Calculated properties

With HSE, we obtain for Ru on In's site in zinc-blende InP (F-43m) (in its lowest form at each charge) a lowest principal value of the elastic dipole (positive if it expands the crystal) (charge 0) of -9.7 eV, a middle principal value of the elastic dipole (positive if it expands the crystal) (charge 0) of -9.2 eV and a highest principal value of the elastic dipole (positive if it expands the crystal) (charge 0) of -3.7 eV.
With optB88-vdW//rev-vdW-DF2, we obtain for the Ni(CH<sub>2</sub>CHCH<sub>2</sub>)<sub>2</sub>* → Ni(CH<sub>2</sub>CHCH<sub>2</sub>)(CH<sub>2</sub>CHCH)* + H* step on Si-terminated NiSi<sub>2</sub>(111) at a CH<sub>2</sub>CHCH<sub>2</sub> precoverage of 5.2 nm⁻² (1.15 nm² surface supercell) (remark: the same calculation in rev-vdW-DF2 missed its lab check on clean surfaces' barriers; the layer has a lower arrangement that the search missed; the layer rearranges into a higher form than its reference, and a lower one may exist; the search may have missed a lower arrangement of the layer; any barrier to entering the layer is left out) an energy of the transition state relative to the gas-phase reactant of 1.08 eV.